Simulation summary

| Formula | System | Functional | Remark | Result |
|---|---|---|---|---|
| SiO2(101) surface (α-cristobalite) bearing 4.9 OH/nm² as single silanols | reaction O-MoCl4* + NH3 → O-MoCl3(NH2)* + HCl (co-reactant's ligand exchange; following O-H* + MoCl5 → O-MoCl4* + HCl; the grafted Mo is bonded to one O of the surface), surface supercell of 1.63 nm² | transition-state theory on RPBE//r2SCAN+rVV10 | r2SCAN+rVV10 missed its lab check on barriers; the products lie above the transition state | log10 r (r in s⁻¹ per free site), from the gas phase at 1 Torr and 300 °C 0.1; log10 r (r in s⁻¹ per free site), from the gas phase at 1 Torr and 400 °C 0.6; log10 of the surface reaction rate constant in s⁻¹, starting from the adsorbed state, at 100 °C 1.5; log10 of the surface reaction rate constant in s⁻¹, starting from the adsorbed state, at 200 °C 4.1; log10 of the surface reaction rate constant in s⁻¹, starting from the adsorbed state, at 300 °C 5.8; log10 of the surface reaction rate constant in s⁻¹, starting from the adsorbed state, at 400 °C 7.1 |
| (111) surface of silicon with one H atop every top-layer Si atom | etch step (*Si)SiCl3 + Cl2(g) → *SiCl + SiCl4(g) (Cl2 breaking the last Si-Si back bond), cell area 1.15 nm² | transition-state theory on HSE06-D3(BJ)//r2SCAN+rVV10 | r2SCAN+rVV10 missed its lab check on barriers; a lower path may exist | log10 r (r in s⁻¹ per free site) from the gas phase at 1 Torr, 25 °C -16.4; log10 r (r in s⁻¹ per free site) from the gas phase at 1 Torr, 250 °C -8.4; log10 r (r in s⁻¹ per free site) from the gas phase at 1 Torr, 600 °C -3.9; log10 of the surface reaction rate constant in s⁻¹ at 25 °C, from the adsorbed state -10.7; log10 of the surface reaction rate constant in s⁻¹ at 250 °C, from the adsorbed state -1.0; log10 of the surface reaction rate constant in s⁻¹ at 600 °C, from the adsorbed state 4.3 |
| bare Si(001)-2×1 surface | reaction SiH3CH3(g) → SiH2CH3* + H* (dissociative adsorption) at the two atoms of one dimer (bare Ge and bare Ge), surface supercell of 2.36 nm² | transition-state theory on rev-vdW-DF2//r2SCAN+rVV10 | r2SCAN+rVV10 missed its lab check on barriers | log10 r (r in s⁻¹ per free site), from the gas phase at 1 Torr and 400 °C 0.3; log10 r (r in s⁻¹ per free site), from the gas phase at 1 Torr and 600 °C 0.7; log10 r (r in s⁻¹ per free site), from the gas phase at 1 Torr and 800 °C 1.1; log10 r (r in s⁻¹ per free site), from the gas phase at 1 Torr and 1000 °C 1.4; log10 of the surface reaction rate constant in s⁻¹, starting from the adsorbed state, at 400 °C 7.4; log10 of the surface reaction rate constant in s⁻¹, starting from the adsorbed state, at 600 °C 8.5 |